## Co$_6$IrNi$_5$ (Cmmm, orthorhombic), neutral Ni vacancy (V$_\text{Ni}$) (site 3 of 3), 36-atom supercell
N12 results
density of states within about 0.4 eV of the Fermi level: 1.337 states/eV per atom
spin polarisation near the Fermi level: -55.21 %
net spin moment of the cell: 39.92 μB
largest spin moment on one atom: 1.664 μB

## ordered ScTe$_{0.5}$Se$_{0.5}$ (R3m, rhombohedral), I-on-Te substitution (I$_\text{Te}$), 1 of 7 replaced
r2SCAN meta-GGA results
density of states within about 0.4 eV of the Fermi level: 0.570 states/eV per atom

## ordered Hf$_4$AuSi$_{0.5}$Ge$_{0.5}$C$_2$ (Imm2, orthorhombic)
LDA (VWN) results
density of states within about 0.4 eV of the Fermi level: 0.455 states/eV per atom

## C$_3$GeSi$_{12}$ (Cm, monoclinic), N-on-C substitution (N$_\text{C}$) (site 1 of 3), 1 of 6 replaced
HSE06 hybrid DFT results
remark: doubtful: the cells may differ in a second way, such as a distortion that only some of them made, so their differences needn't come from the stated change
density of states within about 0.4 eV of the Fermi level: 0.069 states/eV per atom

## WCo2Ni (P4/mmm), neutral Co vacancy, 32-atom cell
optB88-vdW results
density of states within about 0.4 eV of the Fermi level: 0.888 states/eV per atom

## Al$_9$NbTi$_2$ (Immm, orthorhombic)
DFT (PBEsol) results
density of states within about 0.4 eV of the Fermi level: 0.367 states/eV per atom

## Ge$_3$Hf$_3$Zr$_2$ (P6$_3$/mcm, hexagonal), Ta-on-Zr substitution (Ta$_\text{Zr}$), 1 of 8 replaced
HSE12 results
density of states within about 0.4 eV of the Fermi level: 0.333 states/eV per atom

## AlCr$_3$Nb$_2$ (R$\bar{3}$m, rhombohedral)
HSE06 hybrid DFT results
density of states within about 0.4 eV of the Fermi level: 0.430 states/eV per atom

## Co$_3$FeMg$_2$ (R$\bar{3}$m, rhombohedral), neutral Co-on-Fe antisite (Co$_\text{Fe}$), 24-atom supercell
TASK results
density of states within about 0.4 eV of the Fermi level: 0.656 states/eV per atom
spin polarisation near the Fermi level: -54.81 %
net spin moment of the cell: 29.08 μB
largest spin moment on one atom: 2.913 μB

## S$_8$Ta$_2$VW (Imm2, orthorhombic), neutral S vacancy (Vac$_\text{S}$) (site 2 of 4), 24-atom supercell
OFR2 results
density of states within about 0.4 eV of the Fermi level: 0.525 states/eV per atom

## Pt$_3$SnSr$_2$ (R$\bar{3}$m, rhombohedral), Na-on-Sr substitution (Na$_\text{Sr}$), 1 of 8 replaced
vdW-DF2 results
density of states within about 0.4 eV of the Fermi level: 0.418 states/eV per atom

## CoRu (P3m1, trigonal), Ir-on-Co substitution (Ir$_\text{Co}$) (site 3 of 5), with 20% iridium
r2SCAN meta-GGA results
density of states within about 0.4 eV of the Fermi level: 0.979 states/eV per atom
spin polarisation near the Fermi level: -11.74 %
net spin moment of the cell: 7.357 μB
largest spin moment on one atom: 1.922 μB

## Ti2W5 (R-3m), Ta substituting for W (next to 6 Ti and 8 W), 20% Ta
MS-B86bl results
density of states within about 0.4 eV of the Fermi level: 0.975 states/eV per atom

## AuAg3 (C2/m), neutral Ag vacancy (next to 8 Ag and 4 Au), 36-atom cell
DFT (PBEsol) results
density of states within about 0.4 eV of the Fermi level: 0.268 states/eV per atom

## BaYCuNiO5 (P4mm), neutral O interstitial, 36-atom cell
r²SCAN+rVV10 results
density of states within about 0.4 eV of the Fermi level: 0.280 states/eV per atom

## TiSn3S4Te4 (C2)
DFT (PBEsol) results
density of states within about 0.4 eV of the Fermi level: 0.399 states/eV per atom